interface between Ti₂Ga and Ge(111) by r²SCAN -> energy per unit interface area 0.33 J/m²
interface between ScPd₂Ga and 3C-SiC(001) by r²SCAN -> energy per unit interface area 0.86 J/m²
interface between ScRh and 4H-SiC(0001̄) by r²SCAN -> energy per unit interface area 1.52 J/m²
interface between Pt₂Si and Si(001), with Sb segregated at the interface by r²SCAN -> energy per unit interface area 0.70 J/m²